Simulation summary

We ran hybrid DFT (HSE06) on a Si dangling bond (backed by three C) near the interface of SiO2 on 4H-SiC(11-20) (0.8 Å into the 4H-SiC from interface 2, total charge +1, reaction: Si-H + H in a bond of the channel → bare Si + H2) (remark: one path at one site in one model; an end point may not be fully relaxed; the path dips below its start; this method missed its lab check) and found that its energy of the initial state relative to the neutral dangling bond alone, H2 in the gas and a hole at the valence edge of 4H-SiC is -0.85 eV.

We ran hybrid DFT (HSE06) on a C dangling bond (backed by three Si) near the interface of Al2O3 on 4H-SiC(0001) (1.0 Å into the 4H-SiC from interface 2, the C face, (000-1), of 4H-SiC against Al2O3, total charge +1, reaction: among the atoms of C-H + H on an anion, a step that breaks C-H, O-Al and O-H and forms C-H, O-H and Al-O) (remark: one path at one site in one model; not checked against measurements) and found that its energy of the initial state relative to the neutral dangling bond alone, H2 in the gas and a hole at the valence edge of 4H-SiC is -2.99 eV and its energy of the final state relative to the neutral dangling bond alone, H2 in the gas and a hole at the valence edge of 4H-SiC is -2.48 eV.